Simulation summary

formula & space group & method & remark & top optical phonon [cm⁻¹] \\
\hline
half-Heusler ScNiBi & No. 216 & DFT (PBE) & without LO-TO splitting & 210 \\